MS2 predicts that RbCl (P63/mmc) has a min. optical phonon freq. at Γ (imag. as negative) of 42.24 cm-1.
DFT-PBEsol predicts that YScSi2O7 (C2) (+3.6% biaxial strain in the (001) plane) has a min. optical phonon freq. at Γ (imag. as negative) of 110.7 cm-1, a direction-averaged optical dielectric constant of 3.485 and an orientationally averaged refractive index in the long-wavelength limit of 1.867.
PET-OMAD-S (machine-learned potential) gives PtAu (P-6m2) (+0.75% biaxial strain in the (0001) plane) a min. optical phonon freq. at Γ (imag. as negative) of 41.09 cm-1.
PET-OMat-S (machine-learned potential) predicts that TaW2O8 (Amm2) has a min. optical phonon freq. at Γ (imag. as negative) of -35.57 cm-1.